We ran r²SCAN on TaW2 in P-3m1 and found that its tantalum 5d density of states at the Fermi energy per eV per tantalum atom is 0.37 and its tungsten 5d density of states at the Fermi energy per eV per tungsten atom is 0.28. When Ca3Pt2Sb3 in #63 is calculated with r²SCAN, the calcium 3d density of states at the Fermi energy per eV per calcium atom is 0.16, the platinum 5d density of states at the Fermi energy per eV per platinum atom is 0.23, the antimony 5s density of states at the Fermi energy per eV per antimony atom is 0.024 and the antimony 5p density of states at the Fermi energy per eV per antimony atom is 0.29. We ran r2SCAN+rVV10 on Ba4PdP in #12 and found that its barium 5d density of states at the Fermi energy per eV per barium atom is 0.53, its palladium 4d density of states at the Fermi energy per eV per palladium atom is 0.027 and its phosphorus 3p density of states at the Fermi energy per eV per phosphorus atom is 0.18. We ran r²SCAN on HfZrTiNi3PdAs4 in Pm and found that its hafnium 5d density of states at the Fermi energy per eV per hafnium atom is 0.19, its zirconium 4d density of states at the Fermi energy per eV per zirconium atom is 0.21, its titanium 3d density of states at the Fermi energy per eV per titanium atom is 0.34, its nickel 3d density of states at the Fermi energy per eV per nickel atom is 0.14, its palladium 4d density of states at the Fermi energy per eV per palladium atom is 0.075 and its arsenic 4s density of states at the Fermi energy per eV per arsenic atom is 0.004. When Ag6ZnAl5 in #12 is calculated with r²SCAN, the silver 4d density of states at the Fermi energy per eV per silver atom is 0.067, the zinc 3d density of states at the Fermi energy per eV per zinc atom is 0.011 and the aluminum 3p density of states at the Fermi energy per eV per aluminum atom is 0.34. We ran r2SCAN+rVV10 on Y2BiAs in #166 and found that its yttrium 4d density of states at the Fermi energy per eV per yttrium atom is 0.15, its bismuth 6s density of states at the Fermi energy per eV per bismuth atom is 0.001, its bismuth 6p density of states at the Fermi energy per eV per bismuth atom is 0.14, its arsenic 4s density of states at the Fermi energy per eV per arsenic atom is 0.00 and its arsenic 4p density of states at the Fermi energy per eV per arsenic atom is 0.060. We ran r²SCAN on Sc2OsZn in #123 and found that its scandium 3d density of states at the Fermi energy per eV per scandium atom is 0.52, its osmium 5d density of states at the Fermi energy per eV per osmium atom is 0.22 and its zinc 3d density of states at the Fermi energy per eV per zinc atom is 0.013. When Ba5MgGa2 in I4/mcm is calculated with r²SCAN, the barium 5d density of states at the Fermi energy per eV per barium atom is 0.68, the gallium 4s density of states at the Fermi energy per eV per gallium atom is 0.014 and the gallium 4p density of states at the Fermi energy per eV per gallium atom is 0.71. When La2Ni3Si2 in C2/m is calculated with r²SCAN, the lanthanum 5d density of states at the Fermi energy per eV per lanthanum atom is 0.86, the lanthanum 4f density of states at the Fermi energy per eV per lanthanum atom is 0.086, the nickel 3d density of states at the Fermi energy per eV per nickel atom is 0.47 and the silicon 3p density of states at the Fermi energy per eV per silicon atom is 0.36. When HfNi9Si2 in #123 is calculated with r²SCAN, the hafnium 5d density of states at the Fermi energy per eV per hafnium atom is 0.062, the nickel 3d density of states at the Fermi energy per eV per nickel atom is 0.45 and the silicon 3p density of states at the Fermi energy per eV per silicon atom is 0.13. When SrCa2PuTe4 in #10 is calculated with r2SCAN+rVV10, the strontium 4d density of states at the Fermi energy per eV per strontium atom is 0.16, the calcium 3d density of states at the Fermi energy per eV per calcium atom is 0.14, the plutonium 6d density of states at the Fermi energy per eV per plutonium atom is 0.41, the plutonium 5f density of states at the Fermi energy per eV per plutonium atom is 1.13, the tellurium 5s density of states at the Fermi energy per eV per tellurium atom is 0.001 and the tellurium 5p density of states at the Fermi energy per eV per tellurium atom is 0.017. We ran r²SCAN on Zr2PtGa2 in #127 and found that its zirconium 4d density of states at the Fermi energy per eV per zirconium atom is 0.57, its platinum 5d density of states at the Fermi energy per eV per platinum atom is 0.14, its gallium 4s density of states at the Fermi energy per eV per gallium atom is 0.010 and its gallium 4p density of states at the Fermi energy per eV per gallium atom is 0.11.